[r2SCAN ΔSCF on r2SCAN+rVV10 geometries] bare Pd(111), Si atom (bonded to N and 3 C) of intact adsorbed SiMe3(NMe2), coverage 0.95 per nm² (remark: not checked against measurements): core-level Si 2p3/2 binding-energy shift (relative to Si bonded to N and 3 C in gaseous SiMe3(NMe2), after adding the adsorbate-free surface's work function) = 0.09 eV, initial-state part of the Si 2p3/2 shift (relative to Si bonded to N and 3 C in gaseous SiMe3(NMe2), after adding the adsorbate-free surface's work function) = 1.89 eV, final-state (screening) part of the Si 2p3/2 shift (relative to Si bonded to N and 3 C in gaseous SiMe3(NMe2), after adding the adsorbate-free surface's work function) = -1.80 eV
[dielectric-dependent r2SCAN hybrid on r2SCAN geometries] indium phosphide (InP) [F4̄3m], undissociated screw dislocation with interstitial Cu at its core,, Burgers vector 1/2⟨110⟩, line along ⟨110⟩, core structure: glide set, reconstructed with a double period, one defect per 16.7 Å of line (remark: the same calculation in r2SCAN missed its lab check in Si; the core shifts or is rebuilt, so it depends on the defects' spacing): binding energy to the dislocation in charge state +1 (positive = attractive) = 0.93 eV
[PBEsol (partly with r2SCAN force constants) + T-matrix and Boltzmann transport] aluminum antimonide (AlSb), silicon substituting for aluminum, defect charge -1, off-center Si resembling an interstitial next to a vacancy, scattering by free carriers excluded, 1e20 defects per cm³ (remark: the same calculation in r2SCAN missed its lab check on dopants that give free carriers; the defect's scattering is probably a little low; from a small supercell, whose images affect the defect strongly): phonon thermal conductivity at room temperature with defect-induced force-constant changes but no mass difference = 13.6 W m⁻¹ K⁻¹
[DFT (r2SCAN)] NbP [I41md], free-standing 1.09 nm thick (112) film, 10 atomic layers, unlike faces with the top one Nb-terminated, with 3.4 F atoms/nm² adsorbed in an ordered layer on the top face (remark: magnetic here, unlike the bulk, perhaps spuriously; functionals differ widely on its moments): maximum atomic magnetic moment = 0.38 μ_B, lowest site magnetic moment (largest moment taken as positive) = -0.02 μ_B, sum of local magnetic moments per 21-atom cell = 0.52 μ_B
[PBEsol at r2SCAN's lattice] A-type lanthanum oxide, oxygen vacancy defect neighboring the hydrogen interstitial, charge +1, at a 6-fold site of O, D3d symmetry (remark: the H fills the vacancy): mean bond length d_H–La from the defect H to its 6 nearest La atoms (70-atom host supercell, 1×1×1 k-mesh) = 2.821 Å
[r2SCAN on r2SCAN+rVV10 geometries] β-Si3N4(0001) with 6.0 F and 6.0 NH per nm², intact adsorbed HfF4, coverage 0.67 per nm²: change in the vacuum energy level from the adsorbate-free to the adsorbate-covered surface = 0.44 eV
[r2SCAN+rVV10] w-AlN(0001) capacitor (Pt(111) electrodes, shorted, V = 0), 8 cation planes thick, fcc Pt strained to fit the film, single domain, with 1/3 O added for each outermost cation at its top interface, polarized toward the top interface (remark: not checked against measurements): mean out-of-plane polar cation–anion off-centring in the bulk material = 0.59 Å
[HSE06 ΔSCF] a-HfO₂-coated a-InGa₃Zn₂O₈, In atom (bonded to 6 O at 2.01 to 2.42 Å; 2.7 Å from the defect's centre; 2.6 Å into the amorphous InGa3Zn2O8 from the interface) at an O vacancy with added N (charge +5; 0.3 Å into the amorphous InGa3Zn2O8 from the interface) in a stack (remark: atoms' shifts narrowly missed their lab check; one small model of the interface; includes a wider rearrangement of the stack; atoms move off their sites): In 3d BE shift vs. the same atom without the defect = 0.98 eV